HSE06 ΔSCF on r²SCAN+rVV10 geometries gives a surface Hf atom (bonded to 7 O, and to N of the adsorbate; 1.3 Å below the adsorbate-free surface's top heavy atom) beside intact adsorbed N2H4 on surface-hydroxylated m-HfO2(001) (7.6 OH_br/nm²) (0.95 nm⁻² coverage) (remark: its lab check passed, but had no case like this; its calibration, in a metal, may not carry over; less sure for a transition metal in a compound) a Hf 4f7/2 binding energy (referenced to the vacuum level of the adsorbate-free surface, calibrated to one measured line) of 21.62 eV.

HSE06-D3(BJ)//r²SCAN+rVV10 gives the reaction N-H* + SnMe(NMe2)3 → N-SnMe(NMe2)2* + HNMe2 (first ligand exchange) on β-Si3N4(0001) with 6.0 NH2 and 6.0 NH per nm² (1.50 nm² cell) (remark: r2SCAN+rVV10 missed its lab check on barriers) an energy barrier relative to the adsorbed reactants of 0.81 eV, a transition-state energy relative to the separated reactants of 0.02 eV, an E(TS) − E(adsorbed products) of 1.23 eV and an overall activation energy (maximum energy increase from any state to any later state, including desorption) of 0.81 eV.